{"compound": "NaNdS2", "space_group": "R-3m", "system": "for T = 300 K", "method": "r2SCAN", "median velocity of phonons carrying heat along the worst-conducting direction [km s⁻¹]": 2.0, "median heat-carrier lifetime in the least thermally conductive direction [ps]": 27}
{"compound": "RhTeCl", "space_group": "C2/m", "system": "for T = 600 K", "method": "r²SCAN+rVV10", "median velocity of phonons carrying heat along the best-conducting direction [km s⁻¹]": 1.8, "median τ of heat-carrying phonons along the κ_max direction [ps]": 7.5}
{"compound": "AsP3", "space_group": "Cm", "system": "for T = 600 K", "method": "r²SCAN+rVV10", "median velocity of phonons carrying heat along the worst-conducting direction [km s⁻¹]": 1.2, "median heat-carrier lifetime in the least thermally conductive direction [ps]": 15}
{"compound": "Ba2YScS5", "space_group": "Cmc2_1", "system": "for T = 300 K", "method": "r²SCAN+rVV10", "median velocity of phonons carrying heat along the best-conducting direction [km s⁻¹]": 1.7, "median τ of heat-carrying phonons along the κ_max direction [ps]": 9.2}
{"compound": "Ni2P2Se3S3", "space_group": "P1", "system": "for T = 300 K", "method": "r²SCAN+rVV10", "median velocity of phonons carrying heat along the best-conducting direction [km s⁻¹]": 2.9, "median τ of heat-carrying phonons along the κ_max direction [ps]": 21}
{"compound": "CsYbCoS3", "space_group": "Cmcm", "system": "for T = 300 K", "method": "r²SCAN+rVV10", "median velocity of phonons carrying heat along the best-conducting direction [km s⁻¹]": 1.2, "median τ of heat-carrying phonons along the κ_max direction [ps]": 11}
{"compound": "Nb3SeBr7", "space_group": "P3m1", "system": "at 300 K", "method": "r²SCAN+rVV10", "median velocity of phonons carrying heat along the best-conducting direction [km s⁻¹]": 1.9, "median τ of heat-carrying phonons along the κ_max direction [ps]": 19}
{"compound": "SrMn2As2", "space_group": "I4/mmm", "system": "at 300 K", "method": "r2SCAN", "median velocity of phonons carrying heat along the best-conducting direction [km s⁻¹]": 1.4, "median τ of heat-carrying phonons along the κ_max direction [ps]": 4.9}
{"compound": "laitakarite (Bi4Se3)", "system": "for T = 300 K", "method": "r²SCAN+rVV10", "median velocity of phonons carrying heat along the best-conducting direction [km s⁻¹]": 0.87, "median τ of heat-carrying phonons along the κ_max direction [ps]": 15}
{"compound": "PrZnSbO", "space_group": "P4/nmm", "system": "for T = 600 K", "method": "r2SCAN", "median velocity of phonons carrying heat along the best-conducting direction [km s⁻¹]": 1.8, "median τ of heat-carrying phonons along the κ_max direction [ps]": 2.4}
{"compound": "Ba2InGaSe5", "space_group": "Cmc2_1", "system": "for T = 300 K", "method": "r²SCAN+rVV10", "median velocity of phonons carrying heat along the best-conducting direction [km s⁻¹]": 1.1, "median τ of heat-carrying phonons along the κ_max direction [ps]": 3.0}
{"compound": "Sm2O2Te", "space_group": "I4/mmm", "system": "for T = 300 K", "method": "r2SCAN", "median velocity of phonons carrying heat along the best-conducting direction [km s⁻¹]": 1.9, "median τ of heat-carrying phonons along the κ_max direction [ps]": 4.8}
{"compound": "AlTe (aluminum monotelluride)", "space_group": "P6_3/mmc", "system": "for T = 300 K", "method": "r²SCAN+rVV10", "median velocity of phonons carrying heat along the best-conducting direction [km s⁻¹]": 1.6, "median τ of heat-carrying phonons along the κ_max direction [ps]": 48}
{"compound": "CsPrZnTe3", "space_group": "Cmcm", "system": "for T = 300 K", "method": "r²SCAN+rVV10", "median velocity of phonons carrying heat along the worst-conducting direction [km s⁻¹]": 0.82, "median heat-carrier lifetime in the least thermally conductive direction [ps]": 14}
{"compound": "GdRuO4", "space_group": "P-1", "system": "at 300 K", "method": "r2SCAN", "median velocity of phonons carrying heat along the worst-conducting direction [km s⁻¹]": 1.6, "median heat-carrier lifetime in the least thermally conductive direction [ps]": 9.2}
{"compound": "tetragonal iron(II) sulfide", "system": "for T = 600 K", "method": "r²SCAN+rVV10", "median velocity of phonons carrying heat along the best-conducting direction [km s⁻¹]": 2.4, "median τ of heat-carrying phonons along the κ_max direction [ps]": 5.3}